Simulation summary

SevenNet-0 (machine-learned potential) gives gallium aluminum phosphide (Ga₃AlP₄) (P4̄m2) (biaxial ε∥ = -0.75%, (001) plane) a V/N of 20.7 Å^3/atom. PBEsol+D3 predicts that calcium silver arsenide (Ca₂AgAs) (Fm3̄m) has a V/N of 22.7 Å^3/atom. HISS+SOC gives PtCd (P4/nmm) a calculated bandgap of 0.00 eV. SevenNet-0 (machine-learned potential) predicts that Nb₂IrZn intermetallic (P4/mmm) (remark: doubtful: it relaxed to a cell whose proportions differ from the given one's by over 8%) has a V/N of 16.5 Å^3/atom. GGA-PBEsol predicts that AgGaGeSe₄ (I4̄) has an elastic stiffness coefficient c13 of 30.94 GPa, an elastic stiffness coefficient c33 of 56.00 GPa, an elastic stiffness coefficient c44 of 28.35 GPa, a Poisson's ratio (Voigt–Reuss–Hill average) of 0.268, an aggregate compressional wave velocity VP of 3.371 km/s and an aggregate shear-wave velocity VS of 1.898 km/s. GGA-PBEsol predicts that FeCo₄Mn intermetallic (P3m1) has a magnetic moment of 0.89 μ_B/atom. HSEsol gives Hf2MoAu (P4/mmm) (remark: without LO-TO splitting) a maximum zone-center phonon frequency (no LO-TO splitting) of 209 cm^-1. LAK predicts that Nb₂CuSn intermetallic (P4/mmm) (remark: doubtful) has a Fermi velocity averaged over the Fermi surface of 5.063 10⁵ m/s. HSEsol gives TiZnGa intermetallic (P6̄m2) a calculated bandgap of 0.00 eV. GGA-PBEsol gives indium gallium aluminum phosphide (InGaAlP₃) (Cm) a V/N of 21.8 Å^3/atom. GGA-PBEsol predicts that AlAsGaN (R3m) (remark: without LO-TO splitting) has a maximum zone-center phonon frequency (no LO-TO splitting) of 658 cm^-1. HSE gives GaGeO₃ (P3̄1m) (remark: doubtful) a mh* (harmonic average over directions) of 0.537 m_0.